| crystal | symmetry | case | method | remark | result |
|---|---|---|---|---|---|
| tetragonal CuBi2YO4Br2 | I-4m2 | - | DFT-HSE06 | - | calculated band gap 1.97 eV |
| hexagonal CuCa2SbTe | P6_3/mmc | - | r2SCAN+rVV10 | - | calculated band gap 0.34 eV |
| hexagonal AlTi3B3Sb | P-6m2 | - | DFT-r2SCAN | - | formation energy -0.75 eV per atom |
| RbNb3Mo2O14 | Imm2 | (501) surface | DFT-r2SCAN | may be polar | surface energy 0.78 J/m² |
| orthorhombic Sn2Sr3O7 | Cmcm | - | DFT-HSE06 | - | calculated least direct gap 4.21 eV; calculated band gap with spin-orbit coupling 4.09 eV |
| Ge2Si | I4/mmm | (100) surface | DFT-r2SCAN | - | surface energy 0.90 J/m² |
| tetragonal AlSbO4 | P-42_1m | - | DFT-r2SCAN | - | density 5.75 g/cm³; energy above competing phases -105 meV/atom; cohesive energy 5.20 eV/atom |
| hexagonal CuIr3 | P6_3/mmc | spin polarisation off | DFT-r2SCAN | - | volume 13.7 Å³ per atom |
| Sc6Ti21C26 | R-3m | - | DFT-r2SCAN | - | density 4.57 g/cm³; cohesive energy 6.89 eV/atom; states at Fermi level 0.219 per eV per atom |
| orthorhombic WClF3 | Immm | - | DFT-r2SCAN | - | calculated band gap 0.86 eV |
| monoclinic CaTe2O5 | P2_1/c | - | DFT-r2SCAN | - | shear modulus 19 GPa; Young's modulus 47 GPa |
| tetragonal AlPd2CsGe | P4/nmm | - | DFT-PBEsol | - | magnetic moment 0.00 μB per atom |